DFT results

At the HISS level, a Ga vacancy near the interface of SiO2 on the polar faces of GaN (0.6 Å into the GaN from interface 1, the Ga face, (0001), of GaN against SiO2, at a site bonded to 3 N + 1 O) (remark: one site in one model; a metastable level in HSE06; a nearby site is lower; a lower state of another sort isn't counted; includes a wider rearrangement of the stack; the carrier is trapped on other atoms nearby; the same calculation in HSE06 missed its lab check) shows a 0/-1 CTL relative to the GaN VBM of 3.12 eV.
At the TASK level, interstitial H in the near-interface region of the Al2SiO5/GaN(0001) system (Ga-face (0001) GaN/amorphous Al2SiO5 interface 1, 1.8 Å on the a-Al2SiO5 side, bonded to 1 O in charge state +1, to 1 Si in charge state -1) (remark: one site in one model; includes a wider rearrangement of the stack; not converged with the cell's size; its depth differs with its charge; the same calculation in HSE06 missed its lab check) shows a +1/-1 CTL relative to the GaN VBM of 2.54 eV.
At the DFT-HSE06 level, near-interface V_N, Si3N4 on the polar faces of GaN (a-Si3N4/GaN(0001) Ga-face, interface 1, 1.2 Å into the a-Si3N4) (remark: one site in one model; the glass itself may hold the carrier; this method missed its lab check) shows a +3/+1 CTL relative to the GaN VBM of 0.86 eV.